When the In0.25Ga0.75As0.375P0.625/AlAs heterojunction grown on GaAs(001) is calculated with HSE06 with spin–orbit coupling, the E_c(AlAs) - E_c(In0.25Ga0.75As0.375P0.625) is -0.012 eV, the E_v(In0.25Ga0.75As0.375P0.625) - E_v(AlAs) is 0.350 eV, the calculated energy gap of In0.25Ga0.75As0.375P0.625 is 1.634 eV and the calculated energy gap of AlAs is 1.971 eV. When the monoclinic MoO2 (10-1)/cubic YIr2 (110) interface is calculated with r2SCAN+rVV10, the ideal work of separation is 2.64 J/m2, the minimum interfacial distance is 2.14 angstrom and the contact potential difference (CPD) is 2.67 eV. We ran r2SCAN with HSE06 band edges on Ge (100) with a NiSi2 overlayer and found that its electron injection barrier is 0.59 eV and its hole injection barrier is 0.07 eV. When a vertical HfSeS/WSe2 heterostructure of monolayers is calculated with r2SCAN+rVV10 with HSE06 band edges, the E_c(HfSeS) - E_c(WSe2) is -1.195 eV. When Ti3Rh on amorphous ZrO2 is calculated with DFT-r2SCAN (remark: a learned potential made the glass; this method failed a lab check: effective work function on HfO₂), the metal gate effective work function is 3.761 eV. We ran r2SCAN+rVV10 with HSE06 band edges on orthorhombic BaTiO3 (100) with a cubic ZrN (100) overlayer (remark: this method failed a lab check: a barrier's change between two metals on one substrate) and found that its electron injection barrier is 0.18 eV and its hole injection barrier is 3.34 eV. When a film of a-Ga0.5Si0.5O1.07N0.46 on ML MoS2 is calculated with r2SCAN with hybrid band edges (remark: a learned potential made the glass; this method failed its lab check), the conduction-band offset ΔE_c (Ga0.5Si0.5O1.07N0.46 relative to MoS2) is 1.53 eV and the valence-band offset ΔE_v (hole barrier) is 1.676 eV. When the 4H-CdBr2 (0001) [4H polytype]/hexagonal CdS (10-10) interface is calculated with r2SCAN+rVV10, the ideal work of separation is 0.25 J/m2, the minimum interfacial distance is 3.27 angstrom and the interfacial dipole is -0.58 eV. When H-terminated diamond (100) with an Al overlayer is calculated with r2SCAN with HSE06 band edges (remark: this method failed its lab check), the electron injection barrier is 4.92 eV and the hole injection barrier is 0.38 eV. When the ferroelectric orthorhombic HfO2 (100)/cubic ZrN (100) interface is calculated with r2SCAN+rVV10 (remark: an idealized interface; this method failed its lab check), the relaxed-ion A/C of the interface is 0.2 m²/F and the extra SiO₂-equivalent thickness with electronic and lattice screening is 0.1 angstrom. When tetragonal SnF4 (001) with a cubic TaN (100) overlayer is calculated with r2SCAN+rVV10 with HSE06 band edges (remark: this method failed a lab check: a barrier's change between two metals on one substrate), the electron injection barrier is -0.03 eV and the hole injection barrier is 5.58 eV. When cubic Y3Al5O12 (100) with a cubic Nb3Pt (100) overlayer is calculated with r2SCAN+rVV10 with HSE06 band edges (remark: this method failed a lab check: a barrier's change between two metals on one substrate), the electron injection barrier is 1.76 eV and the hole injection barrier is 4.49 eV. When largely disordered BaMo on amorphous ZrO2 is calculated with DFT-r2SCAN (remark: a learned potential made the glass; this method failed its lab check), the metal gate effective work function is 3.606 eV. We ran DFT-r2SCAN on a-ZrO2 covered by crystalline HfWC2, interfacial oxygen 2 nm⁻² (remark: a learned potential made the glass; this method failed its lab check) and found that its metal gate effective work function is 4.427 eV. When the cubic CdTe (110)/tetragonal InGaSb2 (100) [zincblende (110)] interface, coincidence cell 3 is calculated with r2SCAN+rVV10 (remark: this method missed its lab check), the E_v(CdTe) - E_v(InGaSb2) is -0.75 eV and the E_c(CdTe) - E_c(InGaSb2) is 0.32 eV. We ran r2SCAN+rVV10 with HSE06 band edges on P42/mnm TiO2(100) on P3121 GeO2(10-11) and found that its E_v(TiO2) - E_v(GeO2) is 1.30 eV and its E_c(TiO2) - E_c(GeO2) is -0.75 eV. We ran r2SCAN+rVV10 on the rhombohedral PdCoO2 (01-12)/cubic CoGa (110) interface and found that its ideal work of separation is 2.29 J/m2, its minimum interfacial distance is 1.89 angstrom and its contact potential difference (CPD) is 0.10 eV. We ran a dielectric-dependent hybrid with spin–orbit coupling on the LaIn0.25Lu0.75O3/LaScO3 heterojunction grown on LaScO3(001) and found that its E_v(LaIn0.25Lu0.75O3) - E_v(LaScO3) is 0.393 eV, its calculated energy gap of LaIn0.25Lu0.75O3 is 6.059 eV and its calculated energy gap of LaScO3 is 6.168 eV. We ran r2SCAN+rVV10 on Cmcm YGe3(010) on Fm-3m LiH(100) and found that its minimum interfacial distance is 2.40 angstrom and its interfacial dipole is 0.96 eV. We ran DFT-r2SCAN on InP (100) with a Cr3Si overlayer and found that its interface energy is 1.14 J/m2. We ran DFT-r2SCAN on a-Al2O3 covered by Ru3Hf (remark: a learned potential made the glass) and found that its metal work function after separation from the dielectric is 3.997 eV and its rigid work of separation is 2.412 J/m2. When the tetragonal SrGa4 (112)/tetragonal PdS (001) interface is calculated with r2SCAN+rVV10, the minimum interfacial distance is 2.33 angstrom and the interfacial dipole is -1.38 eV. When P63/mmc Ti2AlC(0001) on I4/mmm Gd2BiO2(103) is calculated with r2SCAN+rVV10, the ideal work of separation is 2.61 J/m2, the minimum interfacial distance is 2.08 angstrom and the contact potential difference (CPD) is 1.00 eV. When the hexagonal CuS (0001)/orthorhombic Ta3N5 (001) interface is calculated with r2SCAN+rVV10 (remark: this method failed a lab check: work of separation), the ideal work of separation is 1.36 J/m2.